First-principles data

Hf₃Sn₃S₆TeSe₅ (No. 157) | PBE+D3(BJ) | energy of mixing ΔE_mix (reference states: SnHfS₂Se₂ and SnHfS₂Te₂, both in space group P3m1) 5.419 meV per atom
palladium monosilicide (No. 129), (001) surface plane, 15.1 Å thick layer | PBE | E_surf 0.9 J/m²
hafnium germanate (No. 65), (010) surface plane, 6.7 Å thick layer | PBE | average nearest-neighbour interatomic distance 1.924 Å | slab thickness d between the centres of the outermost atoms 6.148 Å | minimum atomic pair distance r_min 1.848 Å
Zn₂AsBr (No. 160) | PET-OMAD-S+D3(BJ) (machine-learned potential) | formation enthalpy -0.3 eV/atom
Mg₂SSe (No. 156), (112̄0) surface plane, 12.5 Å thick layer | HSE06@PBE | electron affinity 3.1 eV
ZnPt₃, (111) surface slab, thickness ~9 Å, Li replacing the outermost Zn atoms | PBEsol | work function Φ 5.0 eV
CdMnTe2 (P312) | r2SCAN (remark: not the ground state) | magnetization M 1.2 Bohr magnetons per atom
orthorhombic platinum monosilicide (No. 62), (010) surface plane, 7.2 Å thick layer | optB88-vdW | DOS within ~0.2 eV of EF 0.379 states/eV per atom
Ga₆N₅P (No. 156), neutral interstitial lithium, 36-atom simulation cell | AM05 | DOS within ~0.4 eV of EF 0.097 states/eV per atom
Mg2CdZnO4 (R3m) | PBE | a 3.103 Å | c 30.89 Å | crystallographic density Dx 5.616 g/cm3 | average nearest-neighbour interatomic distance 2.174 Å | minimum atomic pair distance r_min 2.131 Å
Zn₆SSe₃Te₂ (No. 156) | vdW-DF-cx | computed largest energy gap near the Fermi level 0.478 eV | computed energy gap between occupied and unoccupied states 0.478 eV
CuAu₂ (No. 164) | WC (remark: doubtful: it includes the strain energy of another functional's geometry) | formation enthalpy 0.0 eV/atom
SiGe (No. 6), gallium atom occupying a silicon lattice site (site 3 of 6), on 1 of 12 sublattice sites | PBE | a 6.880 Å | lattice parameter b 3.977 Å | c 9.782 Å | average distance from the dopant site to its 4 nearest neighbors 2.435 Å | relative variation of the volume per atom 0.996 %
potassium hydride (No. 225), (001) surface plane, 22.4 Å thick layer | HSE06 (remark: doubtful: the cell, or its vacuum, may be too small for this result) | electron affinity 0.8 eV
yttrium orthoscandate (No. 11), (010) surface plane, 3.7 Å thick layer | HSE06 | valence band maximum below the vacuum level 6.2 eV
GeSb₂STe₃, atomically thin sheet | LDA (remark: doubtful) | valence band maximum below the vacuum level 4.6 eV